Crystal	Symmetry	Theory	CBM effective mass [m_0]
scandium orthoaluminate	I4/mcm, tetragonal	SCAN	1.17